First-principles data

| Formula | Method | Remark | Reaction energy of formation from gaseous SiH4 and gaseous H2 [eV] |
|---|---|---|---|
| Si adatom on Mo(321) | RPBE//rev-vdW-DF2 | the same calculation in rev-vdW-DF2 missed its lab check | -1.51 |